- SrIn2SnO6 in R3: DFT-r2SCAN electron density-of-states effective mass 0.25 m₀, effective density of states in the conduction band at 300 K 3.2e+18 cm⁻³, energy separation to the next conduction band 4.51 eV, effective hole mass 6.7 m₀, DOS effective mass m*_DOS (holes) 20 m₀, valence-band effective DOS at 300 K 2.2e+21 cm⁻³
- CsVSeS₂ in P1̄, #2: r²SCAN+rVV10 electron density-of-states effective mass 7.7 m₀, effective density of states in the conduction band at 300 K 5.4e+20 cm⁻³, energy offset of the next same-spin conduction band 0.04 eV, effective hole mass 2.1 m₀, DOS effective mass m*_DOS (holes) 4.4 m₀, valence-band effective DOS at 300 K 2.3e+20 cm⁻³